Computed values

AgMnO2 (I-42d) by r2SCAN+U -> density 6.47 g/cm^3, energy relative to competing phases 283 meV atom⁻¹
Na₃Sc₃Zr₂Se₁₀ (Cm) by r2SCAN+rVV10 -> density 4.27 g/cm^3, energy relative to competing phases 38 meV atom⁻¹, cohesive energy of the solid 4.77 eV per atom
Cs₂GeI₂Br₄ (I4/mmm) by r2SCAN+rVV10 -> density 4.66 g/cm^3, energy relative to competing phases 19 meV atom⁻¹, cohesive energy of the solid 2.78 eV per atom
CuNiF₆ (R3̄) by r2SCAN+rVV10 -> density 4.67 g/cm^3, energy relative to competing phases 19 meV atom⁻¹, cohesive energy of the solid 3.62 eV per atom, density of states at the Fermi energy 0.33 per eV per atom
XeO₃ (xenon trioxide) (Pnma) by r2SCAN+D4 -> density 4.09 g/cm^3, energy relative to competing phases 1098 meV atom⁻¹ [measured: XeO3 (orthorhombic, P212121): density 4.55 g/cm³ (298 K)]
Cs4TiSe4 (P42/nmc) by DFT (PBE) -> density 3.84 g/cm^3, energy relative to competing phases -65 meV atom⁻¹, cohesive energy of the solid 3.36 eV per atom
NiMnSe₂ (R3m) by r2SCAN+rVV10 -> density 5.24 g/cm^3, energy relative to competing phases 120 meV atom⁻¹, cohesive energy of the solid 3.96 eV per atom, density of states at the Fermi energy 0.45 per eV per atom
BaSnS₂ (P2₁/c) by r2SCAN+rVV10 -> density 4.61 g/cm^3, energy relative to competing phases -15 meV atom⁻¹, cohesive energy of the solid 4.49 eV per atom [measured: density 4.6298 g/cm³ (monoclinic, from X-ray cell)]
K₃Fe₂O₃(PO₄) (P1) by DFT (PBE) -> density 2.74 g/cm^3, energy relative to competing phases -22 meV atom⁻¹, cohesive energy of the solid 4.76 eV per atom
LiAgS (Cmme) by r2SCAN meta-GGA -> density 4.27 g/cm^3, energy relative to competing phases -9 meV atom⁻¹, cohesive energy of the solid 3.29 eV per atom
AlGeTe (P-3m1) by r2SCAN+rVV10 -> density 4.48 g/cm^3, energy relative to competing phases -35 meV atom⁻¹, cohesive energy of the solid 3.77 eV per atom
BaMnO₂ (I4̄2d) by r2SCAN+U -> density 5.54 g/cm^3
Li₉Fe₂Pd₉ (P4mm) by r2SCAN meta-GGA -> density 7.14 g/cm^3, energy relative to competing phases 36 meV atom⁻¹, cohesive energy of the solid 3.36 eV per atom, density of states at the Fermi energy 0.36 per eV per atom
EuIn2 (P-6m2) by DFT (PBE) -> density 7.41 g/cm^3, energy relative to competing phases 30 meV atom⁻¹, cohesive energy of the solid 2.66 eV per atom, density of states at the Fermi energy 0.63 per eV per atom
ScZrPt (Fddd) by DFT (PBE) -> density 8.91 g/cm^3, energy relative to competing phases 68 meV atom⁻¹, cohesive energy of the solid 6.09 eV per atom, density of states at the Fermi energy 1.10 per eV per atom
α-ZnP2O6 (C2/c) by r2SCAN meta-GGA -> density 3.63 g/cm^3, energy relative to competing phases -37 meV atom⁻¹, cohesive energy of the solid 5.03 eV per atom [measured: ZnP2O6 (amorphous): density 2.88 g/cm³ (melt-quenched glass)]